Calculated properties

the first transition state in the aqueous cleavage of the Si-N bond of Si(OH)3-NH2 (a cluster model of silicon nitride) by HF, 2 further explicit waters, etchant at 1 mol/L, associative path; at this point: Si-F forms; ωB97M-V/SMD//B3LYP-D4; Si(central)–N(leaving) Wiberg index 0.53; net atomic charge of the silicon centre from intrinsic atomic orbitals 1.91 e; leaving N atom charge (IAO) -0.78 e; Wiberg bond index of the forming Si–F bond 0.12
rearranged form of fluorinated β-Ga2O3(010), with terminal F and bridging F, recoil ejection of O from the surface, kick 25° from the outward normal at a random open azimuth to the O atom, which has 3 O-Ga bonds to the surface and lies 1.75 Å below the highest atom, 1.37 nm² cell at 0 K; r2SCAN molecular dynamics (remark: not checked against measurements; from the kinematics of one elastic head-on hit from behind, so not a sputtering threshold); min. He ion impact energy for threshold recoil 15.3 eV; min. Ne ion impact energy for threshold recoil 9.91 eV; min. Ar ion impact energy for threshold recoil 12.0 eV; min. Kr ion impact energy for threshold recoil 18.2 eV; min. Xe ion impact energy for threshold recoil 25.2 eV; minimum electron kinetic energy needed to reach the recoil threshold 66.9 keV
otherwise H-terminated Si(001)-(2×1), reaction GeCl3* + H* → GeCl2* + HCl(g) (elimination from an adsorbed fragment; the group's Cl leaves with the other site's H) at the two atoms of one dimer (Si-GeCl3 and Si-H), 2.36 nm² cell; HSE06-D3(BJ)//r2SCAN+rVV10 with a CCSD(T) cluster correction (remark: not checked against measurements; the path's product lies well above the lowest; the saddle may be that of another motion); back-reaction barrier from the surface-bound products 0.05 eV
rutile SnO2, Au at the Sn position (Au_Sn), charge 0, spin 1/2, about C2h symmetry, nucleus: O with 1 Au at 2.02 Å and 2 Sn at 2.09 Å, 2.02 Å from the atom with the most spin, mean of 2 alike; r2SCAN on HSE06 geometries (remark: in a test radical the isotropic part was over 25% off the all-electron value); ¹⁷O hyperfine coupling (A_xx + A_yy + A_zz)/3 -18.4 MHz; uniaxial hyperfine constant b of the oxygen-17 nucleus (A∥ = a + 2b) -3.81 MHz
amorphous oxide of In and Zn in the atomic ratio 1:5, Zn atom (bonded to 4 O and 1 H; to 4 O without the defect; 1.78 Å from the defect) at an O vacancy with one H 2.7 Å away (charge -1; as H on metal; the missing O was bonded to 4 Zn; the metals nearest to the vacant site are Zn at 1.6 Å, Zn at 1.7 Å, Zn at 1.7 Å, Zn at 2.8 Å and Zn at 3.1 Å); r2SCAN (remark: not checked against measurements; a learned potential made the glass; metals trap two of the electrons, and in HSE06 such forms are almost never as stable as charge +1; without the cell's charged background, about 0.2 eV higher per unit of positive charge; with the core hole its sign may differ); Zn 1s XPS binding energy shift (initial-state approximation) referenced to the mean of all Zn sites in the defect-free film 0.08 eV; initial-state Zn 1s core-level shift (CLS) from the same atom's binding energy in the pristine structure -0.20 eV
Ir-atom interstitial in amorphous SiCN:H film material with hydrogen concentration of 21 at.%, charge 0, mean over cells; r2SCAN+rVV10 on r2SCAN geometries (remark: not checked against measurements; the glass is a bond-switching model; charge or spin leaves the guest in some cells; the guest binds to a flaw of the glass in some cells; the glass settles at the lowest site, which raises the barrier; a lower path may be missing); activation barrier for moving 10 Å from the ground-state site 5.16 eV
α-quartz SiO2(0001) with a geminal-silanol density of 9.7 nm⁻², plus 0.7 HF/nm², recoil ejection of H2O from the surface, kick along the outward normal to the group H2O as a whole, which has no covalent bonds to the surface and whose O lies 0.68 Å below the highest atom, 1.44 nm² cell at 0 K; r2SCAN+rVV10 on r2SCAN geometries (remark: not checked against measurements); energy to remove a neutral H2O fragment to infinity without any relaxation 0.87 eV
the gas-phase ligand exchange SnH(CH3)3 + SiH4 → SnH2(CH3)2 + SiH3CH3; transition-state theory with Eckart tunneling on ωB97M-V//ωB97X-D3(BJ) (remark: not checked against measurements); log10 rate constant (cm3 molecule-1 s-1, 100 °C, high-P limit) -49.7; log10 rate constant (cm3 molecule-1 s-1, 200 °C, high-P limit) -42.0; log10 rate constant (cm3 molecule-1 s-1, 300 °C, high-P limit) -36.9; log10 rate constant (cm3 molecule-1 s-1, 400 °C, high-P limit) -33.3
orthorhombic Ni2Si [Pnma], Ca at the Ni position (Ca_Ni), the lowest of the inequivalent sites, rich limits set by the pure elements or spontaneous vacancies, ignoring other compounds; PBEsol on r2SCAN geometries (remark: not checked against measurements); solution energy of Ca under Ni-rich conditions, relative to bulk Ca 2.75 eV; solution energy of Ca under Si-rich conditions, relative to bulk Ca 1.82 eV
gaseous Hf(NMe2)3(O2CH)⁻, doublet, anion of: tris(dimethylamido)(formato)hafnium; ωB97X-D3(BJ) (remark: the ion is at best metastable); maximum spin population on an individual dimethylamide ligand from Hirshfeld analysis 0.01; Hirshfeld spin population on the formato ligand 0.91
COOH adsorbed on the Al-terminated Ni2Al3(10-11) surface; rev-vdW-DF2; net charge of the adsorbed species by Bader analysis -1.00 e; work-function difference between the surface with and without the adsorbate, one adsorbate per 1.21 nm² -0.29 eV; top harmonic vibrational frequency of the adsorbed species 3469 cm⁻¹
Ru2Al3 [I4/mmm], La migration by the vacancy mechanism, on Ru's site, paired with a vacancy of Ru, rich limits set by the pure elements or spontaneous vacancies, ignoring other compounds; PBEsol on r2SCAN geometries (remark: the same calculation in r2SCAN missed its lab check; diffusion in real samples may be far faster); Ru-rich activation energy for diffusion via equilibrium vacancies 4.80 eV; Al-rich activation energy for diffusion via equilibrium vacancies 3.12 eV